First-principles data

At the r²SCAN+rVV10 level, Ru2Ni [I4/mmm] shows a basal-plane ρλ of 4.165 10⁻¹⁶ Ω m² and a ρ × λ parallel to the c axis of 7.801 10⁻¹⁶ Ω m².
At the r²SCAN level, Sr2AuSb [Amm2] (remark: without LO-TO splitting) shows an ω_max(Γ) of 136 cm^-1.